First-principles data

According to r2SCAN+rVV10, the band of the skeletal bend at CH bonded to two C and Hf (the lower in wavenumber of 2 such; 2 modes per cell) at the reacting site before the step O-Hf(C5H5)(NMe2)(OH)* + H2O → O-Hf(C5H5)(OH)2* + HNMe2 (earlier: HfCp(NMe2)3 binds at O-H and loses NMe2 as HNMe2, then H2O replaces the grafted group's NMe2 with OH, releasing HNMe2) on α-cristobalite SiO2(101) with 4.9 single silanols per nm² (1.6 nm² cell) has a relative weight of the specified vibration in the band of 78 %.

According to r2SCAN+rVV10, the band of the rock of NH2 bonded to Si (mixed with the bend of CH bonded to two C and Ru; 2 modes per cell) at the reacting site after the step N-H* + Ru(EtCp)(dmpd) → N-Ru(EtCp)* + Hdmpd (dmpd = 2,4-dimethylpentadienyl) on β-Si3N4(0001) with 6.0 NH2 and 6.0 NH per nm² (1.5 nm² cell) (remark: the product may have lower forms) has a relative weight of the specified vibration in the band of 73 %.

According to r2SCAN+rVV10, the band of the wag of CH2 bonded to C and three Mo (one mode per cell) at the reacting site before the step Et* → CH2=CH2* + H* (earlier: Et is adsorbed alone) on Mo(110) with no preadsorbed species (1.1 nm² per periodic cell) has a relative weight of the specified vibration in the band of 73 %.

According to r2SCAN+rVV10, the band of the umbrella of CH3 bonded to N (mixed with the antisymmetric deformation of CH3 bonded to N; one mode per cell) at the reacting site after the step SiMe3(NMe2) → SiMe3* + NMe2* on Ru(0001), with a quarter layer of O in hcp hollows (2×2) (1.0 nm² cell) (remark: the product may have lower forms) has a relative weight of the specified vibration in the band of 75 %.

According to r2SCAN+rVV10, the band of the skeletal bend at C bonded to three C and N (mixed with the rock of CH3 bonded to C; the highest in wavenumber of 3 such; one mode per cell) at the reacting site before the step O-H* + O-SiH2(NHtBu)* → (O)2SiH2* + tBuNH2 (earlier: SiH2(NHtBu)2 binds at O-H and loses NHtBu as tBuNH2) on amorphous InGaZnO4 with 6.9 OH/nm² (1.2 nm² per periodic cell) (remark: one small patch, and a learned potential made the glass) has a relative weight of the specified vibration in the band of 38 %.

According to r2SCAN+rVV10, the band of the rock of CH3 bonded to Si (mixed with the antisymmetric Si-C stretch of CH3 bonded to Si; the 2nd highest in wavenumber of 3 such; one mode per cell) at the reacting site after the step SiMe3Cl → SiMe3* + Cl* on pristine Si(100) in the p(2×2) asymmetric-dimer structure (1.2 nm² per periodic cell) (remark: the product may have lower forms) has a relative weight of the specified vibration in the band of 56 %.

According to r2SCAN+rVV10, the band of the rock of CH3 bonded to C (mixed with the twist of CH2 bonded to Al and C; the higher in wavenumber of 2 such; one mode per cell) at the reacting site after the step O-H* + AlEt3 → O-AlEt2* + C2H6 on hydroxylated m-HfO2(-111) surface (OH coverage: 2.3 nm⁻² terminal, 2.3 nm⁻² bridging) (1.3 nm² per periodic cell) (remark: the product may have lower forms) has a relative weight of the specified vibration in the band of 39 %.